Simulation summary

At the PBEsol level, o-Ni₄B₃ shows a formation energy of -0.34 eV/atom. As measured, it has a formation enthalpy of -179.1 kJ/mol (orthorhombic, 298 K).
According to r2SCAN, PbZrO₄ (space group Pnc2) has a formation energy of -2.31 eV/atom.